{"compound": "orthorhombic Ga4Co2Mn", "space_group": "Cmmm", "method": "r2SCAN", "spin-spiral energy gain over the lowest collinear state [meV per magnetic atom]": 0.0, "twist rate of the spin spiral [° per nm]": 0, "deviation from collinearity of the nearest mutually rotated spins in the spin spiral [degrees]": 0.00, "portion of the energy cost of twisting the magnetic order offset by frustrated couplings [%]": 25}